[r2SCAN meta-GGA] Hf2Ge2SeS [P4mm]: highest Γ-point phonon frequency of the simulation cell = 273.8 cm⁻¹, mixing energy relative to HfGeSe and HfGeS in the P4/nmm structure = 12.04 meV per atom
[HSE06 hybrid DFT] Ag2ScYS4 [#35]: highest Γ-point phonon frequency of the simulation cell = 317.8 cm⁻¹, mixing energy relative to YAgS2 and ScAgS2 in the P-421m structure = 4.619 meV per atom
[r2SCAN meta-GGA] InNa2I3 [#71]: highest Γ-point phonon frequency of the simulation cell = 143.7 cm⁻¹
[DFT (PBEsol)] Zn3MnTe4 [#111], biaxial ε_∥ = -1.6%, (110) plane: highest Γ-point phonon frequency of the simulation cell = 215.1 cm⁻¹, highest spin moment of any atom = 4.167 μ_B, energy relative to the unstrained structure = 3.773 meV per atom, average in-plane stress (tensile positive) = -1.336 GPa